[HSE] cubic diamond (C), complex of substitutional beryllium and substitutional silicon, charge -1, spin 1/2, about C3v symmetry, nucleus: C with 4 C at 1.54 to 1.56 Å, 4.23 Å from the atom with the most spin, mean of 3 alike: smallest-magnitude principal component of the carbon-13 HFC tensor = 6.87 MHz, principal ¹³C hyperfine coupling constant of intermediate magnitude = 7.17 MHz, ¹³C hyperfine principal value A_zz (largest in magnitude) = 8.90 MHz, core-polarization contribution to the ¹³C isotropic hyperfine coupling constant = -0.16 MHz
[HSE] 4H-SiC (P63mc), Pt on Si's site, 4H polytype, charge +1, spin 1/2, on the hexagonal site of Si, about Cs symmetry, nucleus: C with 4 Si at 1.87 to 1.89 Å, 4.77 Å from the atom with the most spin, mean of 2 alike: smallest-magnitude principal component of the carbon-13 HFC tensor = 10.6 MHz, principal ¹³C hyperfine coupling constant of intermediate magnitude = 10.7 MHz, ¹³C hyperfine principal value A_zz (largest in magnitude) = 16.4 MHz, core-polarization contribution to the ¹³C isotropic hyperfine coupling constant = -1.78 MHz